Relaxed structures from a DFT study of P on Si's site next to vanadium (V, which isn't a vacancy) on Si's site in SiC (P63mc)

They can include metastable forms and reference structures, such as a clean host or a free molecule. Learned potentials proposed many of the starting structures, and made any amorphous part.

A periodic cell (C200PSi198V, charge +2), relaxed in HSE06:
400
Lattice="15.3638 0 0 -7.6819 13.3055 0 0 0 20.1123" pbc="T T T"
Si 9.218 0 -0.001
Si -1.536 2.661 -0.002
Si 1.536 2.661 -0.002
Si 7.682 2.661 -0.002
Si 10.755 2.661 -0.001
Si -3.073 5.322 -0.001
Si 0 5.322 -0.001
Si 3.072 5.323 -0.001
Si 6.145 5.323 -0.002
Si 9.218 5.322 -0.002
Si -1.537 7.983 -0.001
Si 1.536 7.983 0
Si 4.609 7.983 -0.001
Si 0 10.644 -0.002
Si 3.073 10.644 -0.001
C 0 0 1.885
C 3.073 0 1.885
C 6.145 0 1.885
C 9.218 0 1.886
C 12.292 0 1.886
C -1.536 2.66 1.886
C 1.536 2.66 1.887
C 4.609 2.661 1.886
C 7.682 2.661 1.885
C 10.755 2.661 1.886
C -3.073 5.322 1.886
C 0 5.322 1.886
C 3.072 5.322 1.886
C 6.145 5.322 1.886
C 9.218 5.322 1.885
C -4.61 7.983 1.885
C -1.537 7.983 1.886
C 1.536 7.983 1.886
C 4.609 7.984 1.887
C 7.682 7.983 1.885
C -6.146 10.644 1.885
C -3.073 10.644 1.885
C -0.001 10.644 1.886
C 3.073 10.644 1.886
C 6.145 10.645 1.886
Si -0.001 1.774 2.511
Si 3.073 1.774 2.51
Si 6.146 1.774 2.51
Si 9.218 1.774 2.511
Si 12.291 1.774 2.511
Si -1.537 4.435 2.512
Si 1.536 4.436 2.511
Si 4.609 4.436 2.511
Si 7.682 4.435 2.511
Si 10.754 4.435 2.512
Si -3.073 7.096 2.512
Si 0 7.096 2.512
Si 3.072 7.097 2.512
Si 6.145 7.096 2.512
Si 9.218 7.096 2.511
Si -4.609 9.756 2.508
Si -1.536 9.757 2.511
Si 1.536 9.757 2.512
Si 4.609 9.758 2.512
Si 7.68 9.756 2.508
Si -6.146 12.419 2.507
Si -3.072 12.418 2.509
Si 0.001 12.418 2.511
Si 3.073 12.418 2.511
Si 6.145 12.418 2.511
C 0 1.772 4.409
C 3.073 1.772 4.41
C 6.146 1.774 4.406
C 9.218 1.774 4.406
C 12.291 1.774 4.406
C -1.537 4.434 4.407
C 1.536 4.435 4.407
C 4.609 4.436 4.407
C 7.682 4.435 4.406
C 10.754 4.435 4.406
C -3.074 7.096 4.408
C 0 7.096 4.406
C 3.072 7.097 4.406
C 6.146 7.097 4.408
C 9.218 7.096 4.407
C -4.609 9.756 4.405
C -1.537 9.757 4.408
C 1.536 9.758 4.407
C 4.61 9.758 4.408
C 7.68 9.756 4.405
C -6.145 12.418 4.407
C -3.072 12.417 4.408
C 0 12.418 4.406
C 3.073 12.419 4.406
C 6.146 12.418 4.408
Si 6.149 0.001 5.018
Si 9.219 0.001 5.023
Si 12.289 0.001 5.023
Si 15.362 -0.001 5.019
Si 1.536 2.663 5.019
Si 4.611 2.663 5.019
Si 7.684 2.662 5.022
Si 10.754 2.661 5.023
Si 13.825 2.661 5.024
Si -0.001 5.323 5.023
Si 3.072 5.324 5.023
Si 6.146 5.322 5.023
Si 9.218 5.32 5.023
Si 12.29 5.321 5.024
Si -1.536 7.982 5.023
Si 1.536 7.984 5.024
Si 4.608 7.983 5.024
Si 7.682 7.982 5.022
Si 10.753 7.981 5.022
Si -3.072 10.642 5.018
Si 0.001 10.644 5.023
Si 3.072 10.645 5.024
Si 6.145 10.644 5.022
Si 9.217 10.641 5.006
Si -4.608 13.303 5.013
C 6.147 -0.001 6.914
C 9.219 0 6.913
C 12.292 -0.001 6.913
C -1.535 2.659 6.915
C 1.538 2.663 6.915
C 4.609 2.664 6.915
C 7.682 2.661 6.913
C 10.755 2.661 6.913
C -3.074 5.322 6.914
C 0 5.322 6.913
C 3.072 5.324 6.913
C 6.146 5.324 6.914
C 9.218 5.322 6.913
C -1.537 7.983 6.913
C 1.536 7.984 6.913
C 4.608 7.984 6.913
C 7.682 7.985 6.919
C 10.751 7.985 6.921
C -3.075 10.642 6.919
C -0.002 10.645 6.914
C 3.073 10.645 6.914
C 6.149 10.644 6.92
C 9.215 10.64 6.904
C -7.68 13.3 6.924
C -4.608 13.299 6.93
Si 1.532 0.895 7.514
Si 4.62 0.895 7.512
Si 7.687 0.889 7.538
Si 10.755 0.888 7.539
Si 13.823 0.887 7.537
Si 9.22 3.548 7.539
Si 12.289 3.547 7.539
Si -0.004 3.552 7.538
Si 3.074 3.556 7.537
Si 6.151 3.552 7.538
Si -1.537 6.208 7.539
Si 1.535 6.212 7.54
Si 4.609 6.211 7.539
Si 7.683 6.207 7.537
Si 10.753 6.205 7.538
Si -3.07 8.863 7.537
Si 0 8.869 7.539
Si 3.071 8.871 7.54
Si 6.141 8.867 7.539
Si 9.215 8.872 7.524
Si -4.617 11.511 7.506
Si -1.533 11.53 7.536
Si 1.537 11.532 7.539
Si 4.607 11.533 7.538
Si 7.686 11.522 7.524
C 1.511 0.911 9.433
C 4.639 0.91 9.427
C 7.685 0.889 9.433
C 10.757 0.887 9.433
C 13.833 0.873 9.433
C 9.219 3.549 9.433
C 12.292 3.546 9.433
C -0.003 3.551 9.433
C 3.073 3.558 9.433
C 6.152 3.556 9.433
C -1.539 6.208 9.433
C 1.534 6.212 9.434
C 4.61 6.212 9.433
C 7.69 6.218 9.432
C 10.747 6.218 9.432
C -3.072 8.862 9.433
C -0.002 8.871 9.433
C 3.071 8.872 9.434
C 6.141 8.867 9.434
C -4.678 11.438 9.446
C -1.55 11.532 9.432
C 1.536 11.532 9.433
C 4.621 11.532 9.433
C 9.209 8.92 9.455
C 7.733 11.492 9.455
V 3.074 0.007 10.008
Si -1.537 2.661 10.058
Si 1.537 2.704 10.071
Si 4.611 2.702 10.069
Si 7.687 2.664 10.059
Si 10.755 2.661 10.057
Si -3.073 5.322 10.057
Si -0.001 5.329 10.058
Si 3.072 5.337 10.058
Si 6.146 5.332 10.059
Si 9.219 5.32 10.058
Si -4.596 7.978 10.066
Si -1.527 7.976 10.059
Si 1.536 7.985 10.057
Si 4.6 7.981 10.058
Si 7.658 7.977 10.068
Si -3.05 10.614 10.072
Si 0.005 10.64 10.057
Si 3.073 10.642 10.057
Si 6.13 10.623 10.067
P 9.196 10.619 10.064
Si -1.509 13.293 10.071
Si 1.542 13.303 10.059
Si 4.604 13.302 10.06
Si 7.669 13.297 10.079
C 3.074 0.004 11.919
C 6.152 0.002 11.943
C 9.22 0.001 11.942
C 12.29 0 11.942
C 15.357 0 11.943
C -1.537 2.66 11.94
C 1.533 2.668 11.943
C 4.613 2.668 11.943
C 7.683 2.662 11.941
C 10.755 2.661 11.941
C -0.002 5.324 11.942
C 3.072 5.325 11.942
C 6.147 5.325 11.942
C 9.218 5.322 11.941
C 12.289 5.322 11.94
C -1.537 7.982 11.942
C 1.535 7.985 11.942
C 4.607 7.984 11.942
C 7.68 7.98 11.942
C 10.754 7.981 11.941
C -3.071 10.641 11.942
C -0.001 10.646 11.941
C 3.072 10.646 11.941
C 6.142 10.644 11.942
C 9.213 10.637 11.874
Si -0.006 1.784 12.578
Si 3.074 1.809 12.571
Si 6.152 1.78 12.577
Si 9.22 1.775 12.575
Si 12.288 1.775 12.575
Si -1.538 4.437 12.574
Si 1.534 4.449 12.579
Si 4.61 4.447 12.578
Si 7.682 4.436 12.575
Si 10.755 4.434 12.574
Si -3.068 7.09 12.576
Si 0.001 7.097 12.576
Si 3.07 7.099 12.576
Si 6.138 7.094 12.578
Si 9.217 7.089 12.576
Si -4.596 9.742 12.568
Si -1.525 9.75 12.579
Si 7.659 9.742 12.57
Si 1.537 9.757 12.574
Si 4.6 9.754 12.577
Si -6.166 12.421 12.557
Si -3.046 12.409 12.57
Si 0.01 12.416 12.578
Si 3.071 12.418 12.576
Si 6.132 12.417 12.58
C -4.616 9.76 14.448
C -6.143 12.411 14.439
C 0 1.774 14.46
C 3.072 1.772 14.453
C 6.146 1.775 14.461
C 9.218 1.774 14.463
C 12.291 1.774 14.462
C -1.537 4.435 14.462
C 1.536 4.437 14.464
C 4.609 4.437 14.464
C 7.681 4.436 14.463
C 10.754 4.435 14.462
C -3.074 7.097 14.462
C -0.001 7.097 14.463
C 3.072 7.097 14.464
C 6.145 7.097 14.463
C 9.217 7.095 14.461
C -1.537 9.757 14.462
C 1.536 9.758 14.462
C 4.609 9.758 14.463
C 7.687 9.76 14.451
C -3.074 12.42 14.452
C 0 12.418 14.463
C 3.072 12.418 14.463
C 6.144 12.418 14.462
Si 3.074 0 15.079
Si 6.15 0.003 15.086
Si 9.219 0.001 15.088
Si 12.288 0.002 15.088
Si 15.36 0.001 15.081
Si 1.534 2.664 15.086
Si 4.612 2.664 15.086
Si 7.684 2.662 15.088
Si 10.754 2.661 15.087
Si 13.825 2.663 15.087
Si -0.002 5.324 15.089
Si 3.072 5.325 15.09
Si 6.146 5.323 15.089
Si 9.218 5.32 15.087
Si 12.29 5.321 15.087
Si -1.536 7.982 15.089
Si 1.536 7.984 15.088
Si 4.607 7.983 15.089
Si 7.682 7.981 15.085
Si 10.753 7.98 15.084
Si -3.073 10.643 15.082
Si 0.002 10.644 15.089
Si 3.071 10.645 15.088
Si 6.143 10.645 15.086
Si 9.218 10.641 15.085
C 3.071 -0.001 16.96
C 6.144 -0.001 16.967
C 9.218 0 16.971
C 12.291 0 16.97
C -1.536 2.661 16.969
C 1.537 2.661 16.967
C 4.607 2.661 16.967
C 7.681 2.661 16.97
C 10.755 2.661 16.97
C -3.073 5.322 16.97
C 0 5.322 16.971
C 3.072 5.323 16.971
C 6.145 5.323 16.971
C 9.218 5.323 16.969
C -4.61 7.985 16.966
C -1.537 7.983 16.97
C 1.536 7.984 16.971
C 4.609 7.984 16.971
C 7.682 7.985 16.967
C -6.146 10.646 16.963
C -3.075 10.645 16.963
C -0.001 10.644 16.97
C 3.072 10.644 16.97
C 6.147 10.644 16.967
C -7.679 13.304 16.963
Si 1.536 0.887 17.597
Si 4.608 0.887 17.597
Si 7.682 0.887 17.599
Si 10.754 0.887 17.601
Si 13.827 0.887 17.598
Si 0 3.549 17.6
Si 3.072 3.549 17.6
Si 6.145 3.548 17.6
Si 9.218 3.548 17.6
Si 12.291 3.548 17.6
Si -1.537 6.209 17.601
Si 1.536 6.21 17.601
Si 4.609 6.21 17.601
Si 7.682 6.209 17.599
Si 10.755 6.209 17.599
Si -3.073 8.87 17.598
Si 0 8.87 17.601
Si 3.072 8.87 17.601
Si 6.144 8.87 17.6
Si 9.218 8.87 17.598
Si -4.609 11.532 17.596
Si -1.536 11.531 17.598
Si 1.536 11.532 17.601
Si 4.608 11.531 17.599
Si 7.681 11.531 17.598
C 1.537 0.887 19.488
C 4.608 0.887 19.488
C 7.681 0.887 19.49
C 10.755 0.887 19.491
C 13.828 0.886 19.488
C 0 3.548 19.49
C 3.072 3.548 19.49
C 6.145 3.548 19.49
C 9.218 3.548 19.49
C 12.291 3.548 19.491
C -1.537 6.209 19.491
C 1.536 6.209 19.491
C 4.609 6.209 19.491
C 7.682 6.21 19.49
C 10.755 6.21 19.489
C -3.073 8.871 19.489
C -0.001 8.87 19.491
C 3.072 8.87 19.491
C 6.145 8.87 19.49
C 9.218 8.871 19.488
C -4.61 11.532 19.487
C -1.537 11.531 19.488
C 1.536 11.531 19.491
C 4.609 11.531 19.49
C 7.682 11.531 19.488
Si 0 0 20.109
Si 3.073 0 20.109
Si 6.145 0 20.109
Si 12.291 0 20.11
Si 4.608 2.661 20.11
Si -4.609 7.983 20.109
Si 7.681 7.983 20.11
Si -6.146 10.644 20.109
Si -3.073 10.644 20.109
Si 6.145 10.644 20.11

A periodic cell (C200PSi198V, charge +1, net moment 1 μB), relaxed in HSE06:
400
Lattice="15.3638 0 0 -7.6819 13.3055 0 0 0 20.1123" pbc="T T T"
Si 9.218 0 -0.001
Si 12.291 0 -0.002
Si 7.682 2.661 -0.002
Si 10.755 2.661 -0.001
Si -3.073 5.322 -0.001
Si 0 5.323 -0.002
Si 3.073 5.323 -0.001
Si 6.145 5.322 -0.001
Si 9.218 5.322 -0.001
Si -4.609 7.984 -0.002
Si -1.536 7.984 -0.001
Si 1.536 7.984 -0.001
Si 4.609 7.983 -0.001
Si 7.682 7.984 -0.001
Si 0 10.645 -0.001
Si 3.072 10.645 -0.001
Si 6.146 10.644 -0.001
C 0 0.001 1.885
C 3.072 0.001 1.885
C 6.145 0.001 1.885
C 9.218 0.001 1.886
C 12.291 0.001 1.885
C -1.537 2.662 1.884
C 1.536 2.662 1.883
C 4.609 2.662 1.884
C 7.681 2.662 1.885
C 10.754 2.662 1.885
C -3.073 5.323 1.885
C 0 5.323 1.885
C 3.072 5.323 1.886
C 6.145 5.323 1.885
C 9.218 5.323 1.886
C -4.61 7.984 1.886
C -1.537 7.984 1.885
C 1.536 7.984 1.886
C 4.609 7.983 1.885
C 7.682 7.984 1.886
C -6.145 10.645 1.885
C -3.073 10.645 1.886
C -0.001 10.646 1.886
C 3.072 10.645 1.885
C 6.146 10.645 1.886
Si 0 1.776 2.509
Si 3.072 1.777 2.508
Si 6.145 1.775 2.512
Si 9.218 1.775 2.513
Si 12.291 1.775 2.512
Si -1.537 4.436 2.512
Si 1.536 4.436 2.512
Si 4.609 4.436 2.512
Si 7.682 4.436 2.513
Si 10.754 4.436 2.513
Si -3.073 7.097 2.512
Si -0.001 7.097 2.513
Si 3.072 7.097 2.512
Si 6.145 7.097 2.512
Si 9.218 7.096 2.513
Si -4.61 9.758 2.513
Si -1.537 9.758 2.512
Si 1.536 9.758 2.513
Si 4.608 9.757 2.511
Si 7.683 9.758 2.514
Si -6.146 12.418 2.511
Si -3.072 12.419 2.51
Si 0 12.42 2.513
Si 3.073 12.419 2.513
Si 6.145 12.42 2.512
C 0 1.777 4.403
C 3.072 1.778 4.402
C 6.145 1.776 4.407
C 9.218 1.775 4.406
C 12.291 1.775 4.405
C -1.537 4.437 4.405
C 1.535 4.436 4.407
C 4.608 4.436 4.407
C 7.681 4.436 4.406
C 10.754 4.436 4.406
C -3.073 7.097 4.405
C -0.001 7.097 4.406
C 3.071 7.097 4.405
C 6.144 7.097 4.405
C 9.218 7.097 4.406
C -4.61 9.759 4.409
C -1.537 9.759 4.407
C 1.535 9.759 4.406
C 4.607 9.757 4.403
C 7.684 9.759 4.411
C -6.145 12.418 4.408
C -3.072 12.42 4.405
C -0.002 12.421 4.408
C 3.073 12.42 4.406
C 6.146 12.42 4.406
Si 0 0.006 5.019
Si 3.074 0.005 5.009
Si 6.145 0.003 5.025
Si 9.218 0.002 5.026
Si 12.291 0.002 5.025
Si -1.538 2.664 5.023
Si 1.535 2.663 5.023
Si 4.609 2.663 5.023
Si 7.683 2.663 5.024
Si 10.754 2.662 5.025
Si -3.073 5.323 5.024
Si -0.002 5.324 5.025
Si 3.072 5.324 5.025
Si 6.145 5.323 5.025
Si 9.218 5.323 5.026
Si -4.609 7.981 5.023
Si -1.538 7.984 5.025
Si 1.535 7.985 5.025
Si 4.607 7.984 5.024
Si 7.68 7.982 5.024
Si -6.144 10.645 5.03
Si -3.072 10.646 5.022
Si 0 10.645 5.025
Si 3.071 10.645 5.024
Si 6.141 10.644 5.02
C 0.004 0.01 6.91
C 3.075 0.01 6.898
C 6.141 0.004 6.921
C 9.217 0.002 6.914
C 12.293 0.002 6.914
C -1.536 2.664 6.911
C 1.537 2.661 6.918
C 4.608 2.663 6.917
C 7.681 2.663 6.913
C 10.755 2.662 6.913
C -3.073 5.323 6.912
C -0.001 5.323 6.914
C 3.071 5.324 6.913
C 6.143 5.322 6.913
C 9.217 5.323 6.914
C -4.608 7.982 6.911
C -1.539 7.986 6.915
C 1.534 7.985 6.913
C 4.607 7.984 6.912
C 7.678 7.982 6.912
C -6.141 10.649 6.942
C -3.073 10.649 6.916
C -0.001 10.646 6.913
C 3.07 10.645 6.912
C 6.138 10.642 6.904
Si 1.545 0.888 7.524
Si 4.604 0.891 7.527
Si 7.683 0.891 7.539
Si 10.755 0.889 7.54
Si 13.827 0.893 7.537
Si 6.147 3.55 7.539
Si 9.219 3.549 7.541
Si 12.291 3.549 7.54
Si -0.003 3.55 7.538
Si 3.072 3.555 7.54
Si -1.539 6.21 7.541
Si 1.534 6.212 7.54
Si 4.608 6.211 7.54
Si 7.679 6.206 7.542
Si 10.756 6.206 7.542
Si -3.076 8.872 7.538
Si -0.001 8.872 7.541
Si 3.07 8.871 7.541
Si 6.142 8.87 7.539
Si 9.217 8.852 7.537
Si -1.532 11.532 7.541
Si 1.536 11.533 7.54
Si 4.605 11.532 7.539
Si 7.66 11.541 7.522
Si -4.594 11.556 7.523
C 7.671 0.89 9.433
C 10.756 0.888 9.433
C 13.839 0.899 9.431
C 0.006 3.54 9.433
C 6.141 3.537 9.432
C 9.218 3.545 9.434
C 12.293 3.546 9.433
C 3.073 3.556 9.434
C -1.538 6.211 9.434
C 1.534 6.211 9.433
C 4.606 6.209 9.434
C 7.671 6.189 9.435
C 10.761 6.196 9.435
C 9.209 8.778 9.422
C -3.086 8.886 9.433
C -0.004 8.872 9.434
C 3.068 8.871 9.433
C 6.138 8.868 9.433
C -1.526 11.534 9.435
C 1.535 11.534 9.433
C 4.598 11.531 9.432
C 7.611 11.57 9.392
C -4.537 11.665 9.43
C 1.596 0.864 9.453
C 4.567 0.884 9.456
V 9.211 10.638 9.997
P 3.092 0.028 10.056
Si 9.218 0 10.055
Si 12.293 0 10.054
Si 15.357 0 10.066
Si -1.537 2.666 10.058
Si 1.546 2.68 10.064
Si 4.604 2.686 10.067
Si 7.683 2.662 10.058
Si 10.756 2.661 10.056
Si -3.069 5.316 10.058
Si 0.001 5.324 10.056
Si 3.07 5.332 10.058
Si 6.137 5.315 10.058
Si 9.217 5.317 10.057
Si -1.538 7.987 10.056
Si 1.533 7.985 10.056
Si 4.601 7.982 10.056
Si 7.659 7.958 10.064
Si 10.762 7.964 10.064
Si 0.009 10.642 10.058
Si 3.067 10.643 10.057
Si 6.125 10.638 10.059
Si -3.051 10.652 10.067
Si -1.528 13.298 10.064
C 0.001 0 11.94
C 3.077 0.006 11.873
C 6.148 0.002 11.941
C 9.219 0.001 11.94
C 12.293 0 11.939
C -1.535 2.661 11.942
C 1.536 2.663 11.941
C 4.61 2.665 11.943
C 7.682 2.661 11.941
C 10.756 2.66 11.941
C -3.071 5.318 11.943
C -0.001 5.322 11.941
C 3.071 5.323 11.942
C 6.143 5.319 11.943
C 9.218 5.32 11.942
C -4.605 7.975 11.945
C -1.538 7.983 11.941
C 1.535 7.984 11.942
C 4.607 7.982 11.942
C 7.676 7.975 11.946
C -3.068 10.644 11.942
C 0.002 10.644 11.942
C 3.072 10.644 11.942
C 6.143 10.643 11.941
C 9.227 10.624 11.974
Si -0.003 1.777 12.574
Si 3.074 1.794 12.567
Si 6.15 1.778 12.574
Si 9.22 1.775 12.572
Si 12.291 1.774 12.572
Si -1.536 4.434 12.574
Si 1.535 4.442 12.574
Si 4.608 4.442 12.577
Si 7.682 4.435 12.573
Si 10.755 4.434 12.573
Si -3.07 7.09 12.576
Si 0 7.097 12.572
Si 3.071 7.098 12.574
Si 6.14 7.092 12.576
Si 9.217 7.092 12.574
Si -4.599 9.744 12.579
Si 7.673 9.748 12.573
Si -1.528 9.754 12.575
Si 1.538 9.756 12.574
Si 4.605 9.755 12.573
Si -6.156 12.407 12.554
Si -3.057 12.411 12.564
Si 0.007 12.417 12.573
Si 3.074 12.418 12.571
Si 6.141 12.415 12.572
C -6.137 12.421 14.445
C -3.078 12.421 14.449
C 0 1.774 14.46
C 3.073 1.767 14.45
C 6.146 1.774 14.461
C 9.219 1.774 14.462
C 12.292 1.773 14.462
C -1.535 4.434 14.463
C 1.537 4.434 14.462
C 4.608 4.434 14.464
C 7.681 4.435 14.463
C 10.755 4.434 14.463
C -3.071 7.093 14.464
C 0 7.096 14.462
C 3.072 7.096 14.463
C 6.143 7.094 14.465
C 9.219 7.095 14.464
C -4.602 9.751 14.467
C -1.535 9.757 14.463
C 1.537 9.757 14.463
C 4.609 9.757 14.463
C 7.679 9.754 14.464
C 0 12.418 14.462
C 3.073 12.418 14.461
C 6.148 12.417 14.46
Si 0.001 0 15.079
Si 3.074 -0.001 15.084
Si 6.147 0.001 15.082
Si 9.22 0 15.085
Si 12.291 0 15.084
Si -1.537 2.661 15.085
Si 1.535 2.661 15.082
Si 4.611 2.661 15.083
Si 7.684 2.662 15.085
Si 10.755 2.661 15.085
Si -3.072 5.32 15.087
Si -0.001 5.322 15.086
Si 3.072 5.323 15.087
Si 6.146 5.321 15.087
Si 9.219 5.321 15.086
Si -4.607 7.978 15.088
Si -1.536 7.982 15.086
Si 1.536 7.983 15.086
Si 4.608 7.983 15.087
Si 7.681 7.98 15.087
Si -6.143 10.64 15.076
Si -3.071 10.642 15.084
Si 0.002 10.644 15.086
Si 3.073 10.644 15.086
Si 6.145 10.642 15.086
C 3.073 -0.001 16.965
C 6.144 -0.001 16.966
C 9.219 0 16.969
C 12.292 -0.001 16.969
C -1.536 2.66 16.969
C 1.538 2.66 16.966
C 4.608 2.66 16.967
C 7.682 2.66 16.969
C 10.755 2.66 16.97
C -3.072 5.321 16.971
C 0 5.322 16.97
C 3.072 5.322 16.97
C 6.145 5.321 16.971
C 9.218 5.321 16.971
C -4.609 7.982 16.971
C -1.536 7.983 16.97
C 1.536 7.983 16.97
C 4.609 7.983 16.971
C 7.682 7.982 16.971
C -6.145 10.645 16.963
C -3.072 10.646 16.968
C 0 10.645 16.97
C 3.073 10.644 16.97
C 6.146 10.644 16.97
C -7.679 13.303 16.964
Si 1.537 0.886 17.597
Si 4.609 0.887 17.597
Si 7.682 0.887 17.597
Si 10.755 0.887 17.599
Si 13.828 0.886 17.597
Si 0 3.548 17.597
Si 3.073 3.548 17.598
Si 6.146 3.548 17.598
Si 9.219 3.548 17.599
Si 12.291 3.547 17.599
Si -1.536 6.209 17.6
Si 1.536 6.21 17.6
Si 4.609 6.209 17.6
Si 7.682 6.208 17.6
Si 10.755 6.208 17.601
Si -3.072 8.87 17.598
Si 0 8.87 17.6
Si 3.073 8.87 17.6
Si 6.145 8.87 17.6
Si 9.218 8.87 17.597
Si -4.609 11.53 17.597
Si -1.535 11.531 17.599
Si 1.537 11.531 17.599
Si 4.609 11.531 17.599
Si 7.683 11.53 17.596
C 1.537 0.887 19.488
C 4.609 0.887 19.489
C 7.682 0.887 19.489
C 10.755 0.887 19.49
C 13.828 0.886 19.488
C 0 3.548 19.489
C 3.073 3.548 19.489
C 6.145 3.548 19.489
C 9.218 3.548 19.49
C 12.291 3.548 19.49
C -1.536 6.21 19.491
C 1.536 6.21 19.491
C 4.609 6.209 19.491
C 7.682 6.209 19.491
C 10.755 6.209 19.491
C -3.073 8.871 19.49
C 0 8.871 19.491
C 3.072 8.871 19.491
C 6.145 8.871 19.491
C 9.218 8.871 19.489
C -4.609 11.532 19.488
C -1.537 11.532 19.49
C 1.536 11.532 19.49
C 4.609 11.531 19.491
C 7.683 11.531 19.489
Si 0 0 20.109
Si 3.073 0 20.109
Si 6.146 0 20.11
Si -1.536 2.661 20.109
Si 1.536 2.662 20.109
Si 4.609 2.661 20.11
Si -6.146 10.644 20.11
Si -3.073 10.645 20.11
